Simulation summary

formula  space group  theory  result
Cu3 Sn6 Y2  I4mm, no. 107  r2SCAN meta-GGA  plasma frequency 4.19 eV; rms band velocity at the Fermi level 7.30 ×10⁵ m/s; product of electrical resistivity ρ and carrier mean free path λ 21.7 ×10⁻¹⁶ Ω m²; minimum plasma frequency 3.07 eV; maximum plasma frequency 4.65 eV; ρλ product along the best axis 18.1 ×10⁻¹⁶ Ω m²
Cu1 Sb1 Zn1  F-43m, no. 216  r2SCAN meta-GGA  elastic stiffness constant C11 112 GPa; elastic stiffness constant C12 74.7 GPa; elastic stiffness constant C44 37.3 GPa